- a-In–Ga–Zn–O with cation ratio In:Ga:Zn = 2:1:1, O atom (neighbours In at 2.03 Å (which has 5 O), In at 2.10 Å (6 O), In at 2.12 Å (6 O)), melt-quench model no. 6, without defects: r²SCAN ΔSCF (remark: not checked against measurements; a learned potential made the glass) ΔEB(O 1s) with respect to the pristine-film O average -0.58 eV
- Ga1 In1 O4 Zn1 in P2/m, pair made of interstitial H and a native O interstitial, ordered-cation model, N↑ − N↓ equivalent to 0 μB at q = +1 and 1 μB at q = 0, q = +1 not in its lowest-energy configuration but a metastable one: DFT (r2SCAN) (remark: one charge is never the lowest (negative U); one vibration describes it poorly; from an extrapolated curve; such values missed their lab check) mean number of phonons emitted (Huang–Rhys factor) on relaxing in charge state +1 from the charge 0 geometry 47, mean number of phonons emitted (Huang–Rhys factor) on relaxing in charge state 0 from the charge +1 geometry 92
- dissociative electron attachment to gas-phase CF3CH2CF3 yielding H⁻ and CF3CHCF3, parent molecule: 1,1,1,3,3,3-hexafluoropropane: r²SCAN-D4//ωB97X-D3(BJ) (remark: not checked against measurements) reaction threshold energy from thermochemistry at 0 K 3.55 eV
- vacancy-compensated Ga-doped Pca2₁ ZrO2, Ga on 6.25% of cation sites and vacancies on 1.56% of O sites, Zr30Ga2O63 SQS (one configuration), (111) film, in-plane strain 0% biaxial, single domain, long axis labelled 1, polarization axis labelled 3 with its sense taken from the fluorite parent: DFT (LDA) (remark: not checked against measurements) C11 348 GPa, C22 391 GPa, C33 389 GPa, C23 137 GPa, C13 120 GPa, C12 149 GPa
- cesium–tungsten neutral-atom pair in isolation, lowest-energy electronic state found: scalar-relativistic r²SCAN highest occupied molecular orbital (HOMO) energy at r = 0.4 Å -2.75 eV, highest occupied molecular orbital (HOMO) energy at r = 0.45 Å -5.26 eV, highest occupied molecular orbital (HOMO) energy at r = 0.5 Å -3.73 eV, highest occupied molecular orbital (HOMO) energy at r = 0.6 Å -1.94 eV, highest occupied molecular orbital (HOMO) energy at r = 0.7 Å -3.42 eV, highest occupied molecular orbital (HOMO) energy at r = 0.8 Å -3.61 eV
- SrTiO3 perovskite, (001) film at +2% biaxial strain, space group Ima2, pseudocubic axes a ≤ b: r²SCAN+rVV10 (remark: not checked against measurements) unit cell parameter a 3.975 Å, b 3.975 Å, c-axis length 3.842 Å, unit-cell volume per formula unit (V/Z) 60.72 Å^3, average bond angle at anions shared by neighboring octahedra 169.4 deg
- Si, pair made of a substitutional Ge atom and a Si vacancy, net spin moment: 1 μB for charge -1, 0 μB for charge -2, metastable defect configuration for charge -1: HISS (remark: this method missed its lab check) transition level ε(-/2-) measured from the VBM 1.35 eV, transition level ε(-/2-) measured down from the CBM 0.07 eV
- pristine RuAl(110), C atom (bonded to 3 H and N; one of 4 alike) of intact adsorbed SiH2(NMe2)2, surface coverage 1.00 nm⁻²: RPBE ΔSCF on r²SCAN+rVV10 geometries (remark: its lab check passed, but had no case like this; at best metastable, as a reacted form is lower) C 1s XPS peak position on a Fermi-referenced binding-energy scale calibrated with one measured line 285.12 eV
- reaction Al(CH3CH(CH2)CH3)* + H* → Al* + CH3CH(CH3)CH3* on Al-terminated θ-CuAl2(001): harmonic transition-state theory on rev-vdW-DF2 (remark: this method missed its lab check on barriers; a lower minimum lies just before the saddle) log10 of the forward reaction rate per site in s⁻¹ at unit coverages and 200 °C -1.3, log10 of the forward reaction rate per site in s⁻¹ at unit coverages and 300 °C 1.1, log10 of the forward reaction rate per site in s⁻¹ at unit coverages and 400 °C 2.8
- parkerite-type Pd3Bi2Se2, crystal structure from r²SCAN, lattice constants ordered c < b < a: r²SCAN with spin–orbit coupling + Boltzmann transport with a constant mean free path (remark: not checked against measurements) orbital MR (B ⊥ I, Bλ = 100 T nm, three-axis average) 1.2 %, orbital MR (B ⊥ I, Bλ = 1000 T nm, three-axis average) 47 %, orbital contribution to the longitudinal magnetoresistance at Bλ = 100 T nm, averaged over x, y and z 0.55 %, orbital contribution to the longitudinal magnetoresistance at Bλ = 1000 T nm, averaged over x, y and z 12 %
- a-In–Ga–Zn–O with cation ratio In:Ga:Zn = 1:3:2, Ga atom (bonded to 3 O and 1 H; to 4 O without the defect; 1.74 Å from the defect) at an O vacancy holding one H (charge +1; as H on metal; the missing O was bonded to 1 In and 2 Ga; nearest metals Ga at 1.9 Å, Ga at 1.9 Å, In at 2.7 Å, Zn at 3.4 Å and In at 3.5 Å): DFT (r2SCAN) (remark: such values missed their lab check; a learned potential made the glass) ⁷¹Ga C_Q 27.2 MHz, asymmetry parameter of the nuclear quadrupole interaction 0.14
- AlB2-type ZrB2 in P6/mmm: RPBE//rev-vdW-DF2 (remark: not checked against measurements) heat of formation -1.0 eV/atom; vs measured: formation enthalpy = -322.59 kJ/mol, or -1.1145 eV/atom (298 K)